According to DFT-r2SCAN, CoIr₂Mo (Cmcm, orthorhombic) (remark: doubtful: a missing or small moment may come from starting with too little spin, or none) has a DOS within ~0.4 eV of EF of 0.815 states/eV per atom.
According to DFT-r2SCAN, a substitutional S impurity at the P site (SP) (next to 1 P and 3 Pd) in AuP₈Pd₃ (R3̄, rhombohedral) (x_S = 3.12%) has a DOS within ~0.4 eV of EF of 0.362 states/eV per atom.